First-principles data

Task: estimate the r2SCAN result for an O atom (neighbours Ga at 1.84 Å (which has 4 O), Zn at 1.90 Å (4 O), In at 2.05 Å (3 O); 2.58 Å from the defect) at an O vacancy holding one H (charge -1; as H on metal; the missing O was bonded to 3 In; nearest metals In at 1.8 Å, In at 2.3 Å, In at 2.5 Å, Zn at 2.9 Å and Ga at 3.0 Å) in amorphous In-Ga-Zn oxide (In:Ga:Zn = 2:3:1) (remark: not checked against measurements; a learned potential made the glass; metals trap two of the electrons, and in HSE06 such forms are almost never as stable as charge +1; without the cell's charged background, about 0.2 eV higher per unit of positive charge; with the core hole its sign may differ).
Answer: initial-state chemical shift of the O 1s binding energy from its mean in the defect-free film -0.25 eV and O 1s binding energy shift without final-state effects, relative to the same atom in the absence of the defect 0.41 eV

Task: estimate the PBEsol on HSE06 geometries result for Rh incorporated on the Hf sublattice in baddeleyite-type HfO2 (charge -2, spin 1/2, about C1 symmetry, nucleus: O with 3 Hf at 2.07 to 2.12 Å, 2.81 Å from the atom with the most spin).
Answer: isotropic part of the ¹⁷O hyperfine tensor -4.22 MHz, anisotropic ¹⁷O hyperfine coupling constant b (A∥ = a + 2b) -1.19 MHz, ¹⁷O quadrupole coupling constant 1.98 MHz and site spin magnetisation (Voronoi-cell integration) 0.007 electrons

Task: estimate the ωB97M-V//ωB97X-D3(BJ) result for gaseous Ir(CH3O)3F3 (remark: the doublet is spin-contaminated, so the true gap may be twice this; strong spin-orbit coupling is left out).
Answer: ΔE(doublet − quartet) 16.6 kJ/mol

Q: What does rev-vdW-DF2 give for the band of the Si-H stretch of SiH bonded to three Si (the lower in wavenumber of 2 such; 3 modes per cell) at the reacting site after the step Si-H* + Hf(MeCp)2Me(OMe) → Si-Hf(MeCp)2(OMe)* + CH4 on H/Si(100)-(2×1) at 1 ML coverage (one H on each dimerized Si) (cell area 1.2 nm²) (remark: the product may have lower forms)?
A: The average length of the stretching bonds is 1.510 angstrom.

Q: What does HSE06 give for an N vacancy near the interface of Si3N4 on the polar faces of GaN (6.0-Å depth in GaN relative to interface 2, (000-1) (N-polar) GaN face adjoining Si3N4, bonded to 4 Ga atoms) (remark: one site in one model)?
A: The minimum Ga–Ga distance across the vacancy (q = +2) is 3.48 angstrom and the peak single-atom spin from Hirshfeld population analysis, on Ga, in the +2 charge state is 0.17 Bohr magnetons.

Task: estimate the ωB97M-V/SMD//B3LYP-D4 result for the breaking of the Ge-O bond in a cluster model of SiGe, GeH(SiH3)2-OH, on reaction with HF2⁻ in the aqueous phase (extra explicit waters: 3, etchant: 1 M, mechanism: associative) (remark: this method missed its lab check).
Answer: Gibbs free energy barrier at 25 °C (largest rise from the reactants or any preceding minimum) 43.8 kJ/mol, per-bond log10 TST rate (rate in s⁻¹) for 1 M etchant at T = 25 °C 5.1 and log10 of the bimolecular Eyring rate constant per bond (L mol⁻¹ s⁻¹, 25 °C, dilute limit) 5.1

Task: estimate the r2SCAN result for an In atom (bonded to 6 O; to 5 O without the defect; 2.68 Å from the defect) at interstitial H (charge +1; as a hydroxyl; nearest metals Ga at 2.5 Å, Ga at 2.5 Å, Zn at 2.6 Å, In at 2.7 Å and In at 2.7 Å) in amorphous 2:1:2 indium-gallium-zinc oxide (remark: such values missed their lab check, which had only other elements; a learned potential made the glass; includes a lasting rearrangement of the glass).
Answer: ¹¹⁵In quadrupolar coupling constant C_Q 177 MHz and electric field gradient asymmetry parameter 0.61

Task: estimate the TASK on r²SCAN geometries result for tantalum-doped Ga2O3 in the α (R-3c) phase (Ta on 6.25% of Ga sites, 2.6×10²¹ Ta atoms per cm³) (regularly spaced neutral dopants, constrained to the pristine r2SCAN cell, no SO coupling) (remark: not checked against measurements; dopant states pin the Fermi level, so the carrier count is an estimate).
Answer: centroid of the second-lowest majority-spin Ta d band in the conduction band, measured from the valence band maximum 6.37 eV, lowest energy of the second-lowest majority-spin Ta d-like level lying in the conduction band, measured from the valence-band maximum 6.24 eV, upper edge of the second-lowest majority-spin tantalum d level in the conduction band above the valence-band maximum 6.49 eV, occupation of the second-lowest Ta-d state within the conduction band (majority-spin channel) 0.0 % and fraction of the second-lowest majority-spin Ta d conduction-band state localized on Ta 73 %

Q: What does PBEsol give for interstitial O next to a vacancy of V in Al3V in I4/mmm (D022 structure) (remark: not checked against measurements)?
A: The defect formation energy relative to the lowest-energy O site at the Al-rich limit where a native defect becomes spontaneous is 0.00 eV, the defect formation energy relative to the lowest-energy O site at the V-rich limit where a native defect becomes spontaneous is 0.61 eV and the formation energy relative to the most stable O site, at the midpoint of the chemical potential range is 0.00 eV.

Task: estimate the PBEsol result for a 4-atom Al cluster on bare TaC(100) (unreacted with the surface) (remark: the same calculation in r2SCAN+rVV10 missed its lab check).
Answer: heaped or upright form energy, taken relative to the flat-lying form 1.19 eV

Q: What does rev-vdW-DF2 give for the reaction CH3NH2* → CH2NH2* + H* on Al-terminated NiAl(100)?
A: The C-H separation at the saddle point for the dissociating bond is 1.47 angstrom, the transition-state imaginary-mode wavenumber with immobile slab atoms, sign dropped is 1334 cm⁻¹, the Q_ads^TS (Bader, net) is -0.80 e and the ZPE correction to the forward barrier is -0.21 eV.

Task: estimate the HSE06 ΔSCF on r²SCAN+rVV10 geometries result for a Hf atom (bonded to 4 N, and to P of the surface) of intact adsorbed Hf(NMe2)4 on bare InP(110) (coverage 0.68 per nm²) (remark: not checked against measurements; less sure for a transition metal in a compound).
Answer: Hf 4f7/2 chemical shift ΔEB relative to Hf with 4 N nearest neighbours in Hf(NMe2)4 vapour 0.56 eV

Q: What does LAK on r²SCAN geometries give for an O atom (bonded to 3 In and 1 Zn; 3.78 Å from the defect) at interstitial H (charge +1; as a hydroxyl; nearest metals In at 2.6 Å, In at 2.7 Å, In at 2.7 Å, Zn at 2.8 Å and In at 2.9 Å) in amorphous In-Zn-O with In:Zn = 2:1 (remark: such values missed their lab check; a learned potential made the glass; includes a lasting rearrangement of the glass)?
A: The ¹⁷O C_Q is 3.49 MHz.

Q: What does r²SCAN on r²SCAN+rVV10 geometries give for a C atom (bonded to H and 2 C; one of 5 alike) of intact adsorbed (benzene)(1,3-cyclohexadiene)ruthenium on Ru(0001)-(2×2) with 0.25 ML of O in hcp sites (adsorbate coverage of 0.99 per nm²) (remark: partly dissociated, with a bond stretched by over 18%; at best metastable, as a reacted form is lower)?
A: The ground-state Bader charge of C is -0.01 e, the Bader charge on core-ionised C, counting the hole's positive charge is -1.25 e, the increase in the adsorbate's Bader electron population with the core hole (an overestimate of the charge transfer) is 0.70 and the range (max − min) of C 1s shifts over like atoms in the initial-state approximation is 0.07 eV.

Task: estimate the HSE06 result for Tc incorporated on the Al sublattice in alpha-Al2O3 (charge-state-specific ground-state geometry) (remark: the supercell may bias an open shell's anisotropy; not checked against measurements).
Answer: sensitivity of the defect formation energy to biaxial tensile strain in the (001) plane, charge state -1, electron chemical potential at the VBM -311 meV/% and dE^f/dε under [100] uniaxial tension, charge state -1, EF = EV -109 meV/%

Task: estimate the HSE06+D3(BJ) result for interstitial H near the interface of amorphous HfO2 on monolayer WSe2 (5.6 Å into the amorphous HfO2 from interface 2, bonded to 1 O at charge +1, bonded to 3 Hf at charge -1) (remark: one site in one model).
Answer: integrated spin density in charge state -1 0.00 Bohr magnetons, distance from the H atom to its nearest bonded neighbor, Hf, in the -1 charge state 2.142 angstrom and IAO partial charge on H (charge state -1) -0.31 e